We ran rev-vdW-DF2 on a (11-20)-oriented surface of TaCu2 in #191 (8.4 Å slab) and found that its WF is 5.16 eV.